Calculated properties

crystal, case, method, remark, result
bare Al(111), "surface Al atom (bonded to 6 Al, and to O of the adsorbate; 0.3 Å above the adsorbate-free surface's top heavy atom) beside the adsorbed product of the step Cu(acac)2 → Cu(acac)* + acac*, coverage 0.91 per nm²", PBEsol ΔSCF on r2SCAN+rVV10 geometries, "its lab check passed, but had no case like this; the product may have lower forms", "core-level Al 2p3/2 binding energy (from the Fermi level, calibrated to one measured line) 73.24 eV; core-level Al 2p3/2 binding-energy shift (relative to the substrate's own line) 0.59 eV"
bare AlN (10-10) substrate, "surface Al atom (bonded to 3 N, and to O of the adsorbate; level with the adsorbate-free surface's top heavy atom) beside reacted AlMe2(OiPr) (split into C4H10AlO (on Al and N) and CH3 (on Al)), coverage 0.59 × 10¹⁴ cm⁻²", PBEsol ΔSCF on r2SCAN+rVV10 geometries, "its lab check passed, but had no case like this; its calibration, in a metal, may not carry over; other products may be lower", "core-level Al 2p3/2 binding energy (from the vacuum level of the adsorbate-free surface, calibrated to one measured line) 77.90 eV"
clean α-Al2O3(0001), "surface Al atom (bonded to 3 O, and to N of the adsorbate; 0.5 Å above the adsorbate-free surface's top heavy atom) beside the adsorbed product of the step SiH3* → SiH2* + H* (earlier: SiH3(NiPr2) dissociates at its bond to NiPr2), coverage 0.73 × 10¹⁴ cm⁻²", r2SCAN ΔSCF on r2SCAN+rVV10 geometries, "its lab check passed, but had no case like this; its calibration, in a metal, may not carry over; the product may have lower forms", "core-level Al 2p3/2 binding energy (from the vacuum level of the adsorbate-free surface, calibrated to one measured line) 78.35 eV"
bare W(110), "Al atom (bonded to 4 W of the surface) of the adsorbed product of the step AlMe* → Al* + Me* (earlier: AlMe3 monomer dissociates at its bond to Me, then the fragment gives Me to the face), coverage 0.88 per nm²", r2SCAN ΔSCF on r2SCAN+rVV10 geometries, "its lab check passed, but had no case like this; its calibration, in a metal, may not carry over; the product may have lower forms", "core-level Al 2p3/2 binding energy (from the Fermi level, calibrated to one measured line) 71.58 eV"